Formula & Space group & Method & Nearest-neighbour Ta–Mn distance [Å] & Nearest-neighbour Ta–Pd distance [Å] \\
\hline
Ta5Mn4Pd & P4/mmm & DFT (r2SCAN) & 2.62 & 2.86 \\